DFT results

| Crystal | Symmetry | Case | Theory | Result | observed |
|---|---|---|---|---|---|
| GdLa2V2C6 | I4/mmm | - | PBE+U | net magnetic moment μ 0.62 μ_B/atom | - |
| HfZrTi2O8 | Pmm2 | - | B3LYP+D3(BJ) | theoretical min. direct gap 4.084 eV | - |
| TiV2NbO8 | Pm | - | LDA | net magnetic moment μ 0.21 μ_B/atom | - |
| rock-salt tin arsenide | Fm-3m | - | r2SCAN | density 6.762 g/cc; average distance from each atom to its closest neighbor 2.875 Å; cell parameter a 5.751 Å; mean bond length between the Sn site and its 3 nearest neighbours 2.875 Å | a = 5.7 Å (rock salt) |
| AsSbSeTe2 | - | sheet, +3% biaxial strain in its plane | MACE-MPA-0 (machine-learned potential) | minimum optical phonon frequency ω_min at the Γ point (imaginary modes negative) 41.72 cm-1 | - |
| TlGaTi2S6 | Pmm2 | - | LDA | cell volume per atom 21.7 Å^3/atom | - |
| KLiTe2 | P63/mmc | at 1 GPa | PBE | minimum optical phonon frequency ω_min at the Γ point (imaginary modes negative) -39.84 cm-1 | - |
| Y2RhZn | P4/mmm | biaxially strained by -1.5% in the (001) plane | PBE | theoretical bandgap energy 0.00 eV | - |